DFT results

r²SCANh run on orthorhombic RbMg₈Se₈Br [Amm2] finished: enthalpy of formation = -1.54 eV atom⁻¹